Computed values

compound & case & theory & Al-Br bond distance (bond that forms during the reaction) [Å] & Mayer bond order (MBO) of the Al–Br bond created during the reaction \\
\hline
ligand-exchange intermediate for BBr3(g) + AlI3(g) → BBr2I(g) + AlBrI2(g) & singlet state, after bond formation but before bond cleavage & ωB97X-D3(BJ) & 2.42 & 0.72 \\
the product complex of the gas-phase ligand exchange SiHBr3 + AlH3 → SiH2Br2 + AlH2Br & singlet & ωB97X-D3(BJ) & 2.30 & 1.00 \\
ligand-exchange intermediate for Ti(CH3)2Br2(g) + Al(CH3)3(g) → Ti(CH3)3Br(g) + Al(CH3)2Br(g) & singlet state, after bond formation but before bond cleavage & ωB97X-D3(BJ) & 2.43 & 0.58 \\